Calculated properties

## Al (space group Fm-3m), randomly placed Ti atoms on Al sites, 2.9 per 100 lattice sites
PBEsol results
d$_{min}$(Ti–Ti): 2.80 Å
shortest Ti–Al distance: 2.76 Å
d$_{min}$(Al–Al): 2.72 Å